formula & symmetry & system & theory & magnetic moment on the Mo atom [Bohr magnetons] \\
\hline
cubic Au & Fm$\bar{3}$m, no. 225 & Mo on a lattice site (MoAu) & optB86b-vdW on r2SCAN geometries & 1.40 \\
cubic Rh & Fm$\bar{3}$m, no. 225 & solute Mo on the (111) surface, unreconstructed, with the B step (close-packed, with a triangular microfacet), on the vicinal (332) surface with terraces 12.3 Å wide, one Mo per 8.0 Å of step, with Mo as an adatom on the terrace, in an hcp hollow & LDA on rescaled PBEsol geometries & 0.0 \\